1. (010) monoclinic FeAsTe surface (P2_1/c, monoclinic), slab thickness = 12.1 Å: GGA-PBEsol E_vac − E_CBM 4.90 eV
2. (11-20) hexagonal CuH surface (P6_3mc, hexagonal), slab thickness = 4.2 Å: GGA-PBEsol E_vac − E_CBM 3.86 eV
3. Ca2MnI6, two-dimensional structure: LDA E_vac − E_CBM 4.14 eV
4. (110) zinc-blende AlAs surface, slab thickness = 4.0 Å: HSE06@PBE E_vac − E_CBM 3.41 eV [experimental value: AlAs (F-43m): electron affinity 3.56 eV]
5. (110) cubic Li2S surface, slab thickness = 8.0 Å: GGA-PBEsol E_vac − E_CBM 1.80 eV
6. Ca4N2BrI (R-3m), (11-20) surface, 5.6 Å film: r²SCAN E_vac − E_CBM 2.16 eV
7. rhombohedral Li2HfCl6 (R-3, rhombohedral), two-dimensional structure, 1L nanosheet: r²SCAN+D3(BJ)-ATM E_vac − E_CBM 3.75 eV
8. (110) tetragonal ordered Sc0.5In0.25Al0.25N surface (P4mm, tetragonal), slab thickness = 4.5 Å: r²SCAN+D3(BJ) E_vac − E_CBM 2.22 eV
9. (11-20) rhombohedral ordered Mg0.4Cd0.6S0.2Te0.8 surface (R3m, rhombohedral), slab thickness = 4.5 Å: TM E_vac − E_CBM 3.15 eV
10. (010) monoclinic Co2V2O7 surface (C2/m, monoclinic), slab thickness = 12.7 Å: r²SCAN E_vac − E_CBM 4.92 eV
11. (010) monoclinic ordered Mg0.25Zn0.75S0.25Se0.75 surface (Cm, monoclinic), slab thickness = 4.0 Å: GGA-PBEsol E_vac − E_CBM 3.25 eV
12. (11-20) trigonal Ba2H3I surface (P-3m1, trigonal), slab thickness = 4.4 Å: LDA E_vac − E_CBM 1.22 eV